Calculated properties

Compound  Case  Method  Result
gaseous La(OMe)⁻  doublet, anion of: methoxolanthanum  ωB97X-D3(BJ)  distance between the lanthanum and oxygen atoms 2.175 Å
gaseous La(OMe)3  -  PBE0-D3(BJ)  La-O internuclear separation (center-ligand) 2.146 Å; q_IAO of the central La 1.27 e; atoms-in-molecules (AIM) charge of the central La atom 2.17 e